First-principles data

zinc-blende GeSi, point defect Zn_{i}, ordered phase of the alloy, minimum-energy defect configuration at each q by DD-r²SCAN (remark: not checked against measurements) -> relaxation volume (charge 0) 13.2 Å³, slope of the formation energy with tensile biaxial strain in the (001) plane (charge 0) -93 meV/%, slope of the formation energy with tensile strain under uniaxial stress along [110] (charge 0) -45 meV/%
amorphous In-Ga-Zn oxide (In:Ga:Zn = 2:1:1), O atom (bonded to 2 In and 1 Ga at 1.86 to 2.13 Å), defect-free, quenched sample 5 by HSE06 on r²SCAN geometries (remark: such values missed their lab check; a learned potential made the glass) -> quadrupole coupling C_Q of ¹⁷O 5.45 MHz